First-principles data

La3V2N6 (I4/mmm)
functional: r2SCAN meta-GGA
E_surf for the lowest-energy termination of the most easily formed face in the N-rich limit: 0.79 J/m²
work function of the most stable termination of the lowest-energy surface in the N-rich limit: 1.84 eV

ZrMoN (P4/nmm)
functional: r2SCAN meta-GGA
E_surf for the lowest-energy termination of the most easily formed face in the N-rich limit: 1.27 J/m²
work function of the most stable termination of the lowest-energy surface in the N-rich limit: 1.51 eV

rock salt hafnium mononitride
functional: r2SCAN meta-GGA
E_surf for the lowest-energy termination of the most easily formed face in the N-rich limit: 1.64 J/m²
work function of the most stable termination of the lowest-energy surface in the N-rich limit: 2.11 eV

Hf4N5 (I4/m)
functional: r2SCAN meta-GGA
E_surf for the lowest-energy termination of the most easily formed face in the N-rich limit: 1.40 J/m²
work function of the most stable termination of the lowest-energy surface in the N-rich limit: 2.75 eV

Zr5BN4 (Cmcm), rich: N
functional: r2SCAN meta-GGA
E_surf for the lowest-energy termination of the most easily formed face in the N-rich limit: 1.45 J/m²
work function of the most stable termination of the lowest-energy surface in the N-rich limit: 1.89 eV

TiNb2N4 (Cmcm)
functional: r2SCAN meta-GGA
E_surf for the lowest-energy termination of the most easily formed face in the N-rich limit: 0.99 J/m²
work function of the most stable termination of the lowest-energy surface in the N-rich limit: 4.45 eV

Hf2IrN2 (I4/mmm)
functional: r2SCAN meta-GGA
E_surf for the lowest-energy termination of the most easily formed face in the N-rich limit: 1.62 J/m²
work function of the most stable termination of the lowest-energy surface in the N-rich limit: 2.15 eV

Hf2TaN4 (Fd-3m)
functional: r2SCAN meta-GGA
E_surf for the lowest-energy termination of the most easily formed face in the N-rich limit: 1.19 J/m²